Y2S3 (space group Pnma), interstitial S, in the growth that favours it most | r2SCAN with HSE06 band edges (remark: further charges may be stable) | formation energy at the VBM for charge state +2: 0.21 eV | formation energy at the VBM for charge state +1: 1.05 eV | formation energy at the VBM for charge state 0: 1.72 eV
zinc-blende GeSi, Ge self-interstitial, at the chemical potential limit most favorable to the defect | r2SCAN with HSE06 band edges | formation energy at the VBM for charge state +2: 3.01 eV | formation energy at the VBM for charge state +1: 3.56 eV | formation energy at the VBM for charge state 0: 3.83 eV | formation energy at the VBM for charge state -1: 5.20 eV | formation energy at the VBM for charge state -2: 6.63 eV